First-principles data

Formula & Space group & Functional & Result \\
\hline
Ra2NpCmO6 & C2/m & r²SCAN & ΔHf -3.30 eV/atom \\
tetragonal Ge1 O6 Pb2 Ti1 & P4mm, tetragonal & HSE06 & calculated Eg (direct) 3.10 eV; calculated band-gap energy (incl. SOC) 2.94 eV; calculated smallest direct gap including spin–orbit coupling (SOC) 2.94 eV \\
tetragonal Co1 Ni6 Zn1 & P4/mmm, tetragonal & r²SCAN & logarithmic derivative of the magnetic moment with respect to volume 0.89; incompressibility K 203 GPa \\
tetragonal Hf3 Ir2 Mn1 & P4/mmm, tetragonal & r²SCAN & unscreened Drude ħω_p 5.18 eV; lowest bare plasma energy over all polarisations 3.25 eV; lowest volume plasmon energy Ep 15.91 eV; fraction of incident sunlight absorbed by an opaque specimen 45 %; VLT (10 nm film) 23 %; spectral extent of optical hyperbolicity 0.00 eV \\
tetragonal Ca1 Ce1 H5 & I41md, tetragonal & r²SCAN & total magnetic moment per atom 0.14 μB/atom \\
tetragonal As4 Pd1 Sn5 & I4/mmm, tetragonal & r²SCAN & unscreened Drude ħω_p 6.48 eV; lowest bare plasma energy over all polarisations 4.99 eV; lowest volume plasmon energy Ep 15.60 eV; plasmonic FOM (−Re ε/Im ε) at 633 nm 0.56; fraction of incident sunlight absorbed by an opaque specimen 24 %; VLT (10 nm film) 11 % \\
monoclinic Hf1 N4 Np2 U1 & P2/m, monoclinic & r²SCAN & size of the spin moment per uranium atom with spin-orbit interaction included 0.62 Bohr magnetons \\
Y2Mg3In & Fmmm & r²SCAN & g(EF) 0.68 per eV per atom \\